DFT results

r2SCAN + transition-state theory predicts that H at an interstitial site in amorphous In-Zn oxide (In:Zn = 1:2 at. ratio) (realization no. 3 of the 156-atom cell) (remark: a learned potential made the glass; the activation energy is too high, to judge by measurements) has an activation energy of the defect's diffusivity (charge +1, 100 to 400 °C) of 1.11 eV and a log10 of the diffusivity's Arrhenius prefactor in cm²/s (charge +1, 100 to 400 °C) of -1.7. HSE06 (relaxed in HSE06) + transition-state theory with r2SCAN prefactors predicts that interstitial H in amorphous In-Ti oxide (In:Ti = 5:1) (mean over samples) (remark: a learned potential made the glass; the activation energy is too high, to judge by measurements on In-Ga-Zn oxides) has an activation energy of the defect's diffusivity (charge +1, 100 to 400 °C) of 1.29 eV. HISS + transition-state theory with r2SCAN prefactors predicts that interstitial H in amorphous Sn-Zn oxide (Sn:Zn = 1:2) (154-atom sample no. 3) (remark: a learned potential made the glass; the activation energy is too high, to judge by measurements on In-Ga-Zn oxides) has an activation energy of the defect's diffusivity (charge +1, 100 to 400 °C) of 1.38 eV and a log10 of the diffusivity's Arrhenius prefactor in cm²/s (charge +1, 100 to 400 °C) of -1.2.